DFT results

Crystal & Space group & System & Theory & Result \\
\hline
B20 RuGe & P213 & -0.75% axial strain in the [001] direction & DFT (LDA) & absorption edge at α = 10 μm⁻¹ 0.296 eV; 589 nm reflectivity 54.98 %; real part of the complex refractive index at 589 nm 4.545; extinction coefficient at 589 nm 3.104; real part of the complex refractive index at 193 nm 2.596; extinction coefficient at 193 nm 2.866 \\
trigonal LaAg3Sb2 & P-3m1 & [1-100], [11-20] shear strain component = +3.38% & SCAN0 & theoretical direct band gap 1.565 eV \\